DFT results

| Formula | System | Functional | Base-10 logarithm of the per-site reverse rate constant in s⁻¹ at 300 °C and unit coverages | log₁₀ of the reaction probability per gas-surface collision at 300 °C, without blocking by the layer |
|---|---|---|---|---|
| reaction H2* → 2 H* on Ru(10-15) precovered with 1.2 cymene per nm² | 1.69 nm² cell, cymene: p-cymene | harmonic transition-state theory on RPBE//rev-vdW-DF2 | 4.5 | 0.0 |